RPBE//rev-vdW-DF2 gives the dissociation of adsorbed N2O into adsorbed N2 and O on Ru(0001) with 1.3 preadsorbed ethylbenzene molecules per nm² (1.59 nm² cell, PhEt: ethylbenzene) (remark: the clean surface's value is doubtful; the clean surface's cell may differ in width) an energy of the transition state less that on the clean surface, both relative to the gas of 0.12 eV. rev-vdW-DF2 predicts that HCOOH* dissociation to CHOH* + O* on C6H6/Mo(110) with 1.7 C6H6 species/nm² (periodic surface cell of 1.75 square nanometres) (remark: this method missed its lab check on clean surfaces' barriers; the barrier may be too high, as the path starts above the reactants' lowest state; the clean surface's cell may differ in width) has an energy of the transition state less that on the clean surface, both relative to the gas of 0.09 eV. optB88-vdW//rev-vdW-DF2 gives the reaction Ir(cod)(Cp)* → Ir(cyclo[CCHCHCHCH])(cod)* + H* on Ir(211) precovered with 5.5 H per nm² (1.82 nm² cell, cod: 1,5-cyclooctadiene) (remark: the same calculation in rev-vdW-DF2 missed its lab check on clean surfaces' barriers; the barrier may be far too high, as the path may not begin at the reactant's lowest pose; the clean surface's value is doubtful) an energy of the transition state less that on the clean surface, both relative to the gas of 1.00 eV. optB88-vdW//rev-vdW-DF2 gives the elementary step SiH3N(CH3)2* → SiH2N(CH3)2* + H* on NiSi(111) (Ni/Si termination) precovered with 1.9 ethylcyclopentadienyl (EtCp) per nm² (periodic surface cell of 1.54 square nanometres) (remark: the same calculation in rev-vdW-DF2 missed its lab check on clean surfaces' barriers; the saddle has no imaginary mode on a rigid slab; the saddle is mainly another motion than the bond's breaking; the clean surface's cell may differ in width; the clean surface's value is doubtful) an energy of the transition state less that on the clean surface, both relative to the gas of 0.41 eV.